Calculated properties

Compound & Symmetry & Method & Formation enthalpy [eV/atom] \\
\hline
rhombohedral AlGeSe & R$\bar{3}$m, #166 & r²SCAN+rVV10 & -0.58 \\